Al₆PtBa (space group #123) / PET-OMAD-S (machine-learned potential) (remark: without LO-TO splitting) / highest Γ-point phonon frequency: 359 cm⁻¹